Computed values

compound, space group, theory, bulk elastic modulus [GPa]
CaLaLuO₂F₄, P3m1, DFT-r2SCAN, 116